Calculated properties

Calculations on the Nb monomer at an A step (square microfacet) on Os(0001) with transition-state theory on PBEsol with r2SCAN+rVV10's prefactor (remark: the same calculation in r2SCAN+rVV10 missed its lab check on barriers) yield a rate per path of hopping on the terrace (25 °C) of 1300 s⁻¹, a rate per path of hopping on the terrace (100 °C) of 97000 s⁻¹, a rate per path of hopping on the terrace (250 °C) of 1.3e+07 s⁻¹ and a rate per path of hopping on the terrace (400 °C) of 2.1e+08 s⁻¹.